Simulation summary

compound  space group  system  theory  remark  isotropic ⁶⁹Ga hyperfine coupling a [MHz]  axial ⁶⁹Ga hyperfine coupling b (A∥ = a + 2b) [MHz]
beta-Ga2O3  C2/m  Zn on Ga's site, charge 0, spin 1/2, on the Ga site with 4 O at a mean 1.84 Å, about Cs symmetry, nucleus: Ga with 6 O at 1.92 to 2.08 Å, 2.05 Å from the atom with the most spin, mean of 2 alike  DD-PBE0 on HSE06 geometries  the isotropic part lacks core polarization  -50.8  -0.62
wurtzite GaN  -  missing gallium atom, charge -2, spin 1/2, about Cs symmetry, nucleus: Ga with 4 N at 1.94 to 1.96 Å, 4.74 Å from the atom with the most spin, mean of 2 alike  PBEsol on HSE06 geometries  the isotropic part lacks core polarization  4.21  1.88